{"formula": "rock-salt NaCl", "sg": "Fm-3m", "xc": "DFT-PBE", "E_form [eV per atom]": -1.85, "observed": "formation enthalpy -411 kJ/mol (298 K, bomb calorimetry)"}
{"formula": "rhombohedral NbSSe", "sg": "R3m, rhombohedral", "xc": "MACE-MPA-0 (machine-learned potential)", "remark": "doubtful: it includes the strain energy of another functional's geometry", "E_form [eV per atom]": -0.93}
{"formula": "monoclinic KAg3Se2", "sg": "C2/m, monoclinic", "xc": "DFT-PBEsol", "E_form [eV per atom]": -0.39}
{"formula": "Si2SnGe", "sg": "P31m", "xc": "PW91", "remark": "doubtful: it includes the strain energy of another functional's geometry", "E_form [eV per atom]": 0.10}
{"formula": "trigonal Hf2TiCN2", "sg": "P3m1, trigonal", "xc": "DFT-PBEsol", "E_form [eV per atom]": -1.66}
{"formula": "Al6Ga2Te2Se3S3", "sg": "P3m1", "xc": "PBE+D3(BJ)", "E_form [eV per atom]": -0.59}
{"formula": "ZrO2", "sg": "P42/nmc", "xc": "DFT-PBEsol", "E_form [eV per atom]": -3.53, "observed": "ZrO2 (monoclinic, P21/c): formation enthalpy -259 kcal/mol (298 K)"}
{"formula": "rhombohedral Ga2O3", "sg": "R-3, rhombohedral", "xc": "DFT (LDA)", "remark": "doubtful: it includes the strain energy of another functional's geometry", "E_form [eV per atom]": -2.05, "observed": "Ga2O3 (C2/m): formation enthalpy -1080 kJ/mol, or -2.24 eV/atom (298 K)"}